Calculated properties

According to HISS, an N dangling bond (backed by three Ga) near the interface of Al₂O₃ on GaN(0001) (1.1 Å into the GaN from interface 2, the N face, (000-1), of GaN against Al2O3, total charge +1, reaction: among the atoms of N-H + H on an anion, a step that breaks N-H, Al-O, Al-O, Al-O and O-H and forms N-H, Al-O, O-Al, Al-O and O-H) (remark: one path at one site in one model; a more direct path may be much lower; not checked against measurements) has an energy of the transition state relative to the neutral dangling bond alone, H2 in the gas and a hole at the valence edge of GaN of -2.80 eV.
At the HSE06 level, an Si2=N• dangling bond near the Si₃N₄/polar GaN interfaces (1.8 Å into the amorphous Si3N4 from interface 2, the N face, (000-1), of GaN against Si3N4, total charge +1, reaction: among the atoms of N-H + H on an anion, a step that breaks N-H, N-Si and N-H and forms N-H, N-Si and N-H) (remark: one path at one site in one model; a more direct path may be much lower; more than one step, with one saddle converged; not checked against measurements) shows an energy of the transition state relative to the neutral dangling bond alone, H2 in the gas and a hole at the valence edge of GaN of -3.09 eV.